Formula, Space group, Case, Functional, Remark, Formation energy [eV/atom]
Ni2CuSn, Amm2, -, LAK, doubtful: it includes the strain energy of another functional's geometry, 0.04
BaSrMn2O5, Pmc21, spins ferromagnetic, revPBE, doubtful: it includes the strain energy of another functional's geometry, -2.03